First-principles data

Task: estimate the r2SCAN result for a Ga atom (bonded to 4 O; 2.43 Å from the defect) at an O vacancy holding two H (charge +2; as one H on metal and a hydroxyl; the missing O was bonded to 2 Ga and 1 Zn; nearest metals Ga at 1.7 Å, Ga at 1.9 Å, In at 4.0 Å, Ga at 4.0 Å and Zn at 4.2 Å) in low-density a-InGaZnO4 (ρ = 5.24 g/cm³) (remark: such values missed their lab check; a learned potential made the glass).
Answer: nuclear quadrupole coupling constant C_Q of ⁷¹Ga 9.3 MHz and η (EFG) 0.27